Computed values

Compound & Case & Functional & Remark & Quadrupole coupling C_Q of ²H [MHz] & Field-gradient asymmetry η \\
\hline
low-density a-InGaZnO4 (ρ = 5.24 g/cm³) & H atom (neighbours Ga at 1.63 Å (which has 3 O), Zn at 1.84 Å (4 O); nearest O at 2.48 and 2.50 Å) at an O vacancy holding one H (charge -1; as H on metal; the missing O was bonded to 1 In, 1 Ga and 1 Zn; nearest metals In at 1.5 Å, Ga at 1.7 Å, Zn at 1.9 Å, Zn at 3.4 Å and Zn at 3.4 Å) & r2SCAN & such values missed their lab check, which had only other elements; a learned potential made the glass; metals trap two of the electrons, and in HSE06 such forms are almost never as stable as charge +1 & 0.047 & 0.52 \\